{"compound": "the aqueous cleavage of the Si-O bond of Si(OH)3-OPO(OH)2 (a cluster model of phosphosilicate glass) by two HF", "system": "3 further explicit waters, etchant at 1 mol/L, its parts already together, associative path", "method": "r2SCAN-D4/SMD//B3LYP-D4", "remark": "this method missed its lab check; the change with temperature is unreliable", "log10 of the Eyring rate constant per bond (s⁻¹) at 80 °C and 1 M preassociated etchant": 8.5}
{"compound": "OCCHCO(a) → CHCO(a) + CO(a) on the rhodium (100) surface", "method": "rev-vdW-DF2", "carbon–carbon distance in the transition structure (bond being broken) [Å]": 1.78, "ν‡ (magnitude of the imaginary frequency, fixed slab) [cm⁻¹]": 345, "q_Bader(ads) at the TS [e]": -0.60, "ZPE correction to E_a,fwd [eV]": -0.07}
{"compound": "amorphous In-Ga-Zn oxide (In:Ga:Zn = 3:2:1)", "system": "O atom (bonded to 3 In, 1 Ga and 1 Zn; 2.83 Å from the defect) at an O vacancy (charge +2; the missing O was bonded to 1 In, 1 Ga and 1 Zn; nearest metals In at 2.2 Å, Ga at 2.5 Å, Zn at 2.7 Å, Zn at 2.7 Å and In at 3.5 Å)", "method": "LAK on r2SCAN geometries", "remark": "such values missed their lab check; a learned potential made the glass", "¹⁷O C_Q [MHz]": -3.97}
{"compound": "Al2SbAs", "space_group": "P-4m2", "system": "interstitial Pd, an ordered alloy", "method": "DD-RSH-CAM", "minimum Pd–Al interatomic distance in charge state +1 [Å]": 2.64, "minimum Pd–Al interatomic distance in charge state 0 [Å]": 2.50}